Calculated properties

orthorhombic Ca2CdSb2 (No. 62) / r2SCAN+rVV10 / F_vib including zero-point energy at 50 K 21 meV/atom / F_vib including zero-point energy at 100 K 15 meV/atom / F_vib including zero-point energy at 200 K -11 meV/atom / F_vib including zero-point energy at 298 K -49 meV/atom / F_vib including zero-point energy at 600 K -209 meV/atom / F_vib including zero-point energy at 1000 K -481 meV/atom